Simulation summary

We ran r2SCAN+rVV10 on the etch step *TiF + *F → TiF2(g) (the Ti is an adatom, and takes F from the terrace) on Ti(0001) with 7.6 F/nm² on the terrace (1.19 nm² cell) (remark: r2SCAN+rVV10's magnetism here may be an artefact) and found that its Ti-F separation at the saddle point (bond formed in the reaction) is 2.60 Å, its Ti–F distance at the saddle point, shorter of two bonds broken by the reaction is 2.08 Å, its r‡(Ti-F), longer of two cleaved bonds is 3.05 Å and its ν_imag of the transition state (lower bound) is 168 cm-1.